Compound & Space group & Case & Functional & Remark & Result \\
\hline
K5AuP2 & R-3m & (11-20) surface, 8.3 Å film & HISS+SOC & - & E$_{vac}$ − E$_{CBM}$ 2.2 eV \\
monoclinic Ir$_4$Ni & C2/m, #12 & Cu replacing Ir, on 1 of 24 sublattice sites & SG4 & doubtful: it includes the strain energy of another functional's geometry & energy of substitution 0.4 eV \\
tetragonal AuAg$_2$GeSe$_4$ & I-4, #82 & Li replacing Ag (site 2 of 2), on 1 of 8 sublattice sites & DFT-r2SCAN & - & density of states within about 0.4 eV of the Fermi energy 0.496 states/eV per atom \\
CrCo2Ga & Fm-3m & Mn substituting for Cr, 1 in 8 & DFT-r2SCAN & - & density of states within about 0.4 eV of the Fermi energy 0.800 states/eV per atom; spin polarisation in the vicinity of the Fermi level 53.58 %; net spin magnetic moment per cell 25.93 Bohr magnetons; maximum local spin moment 3.136 Bohr magnetons \\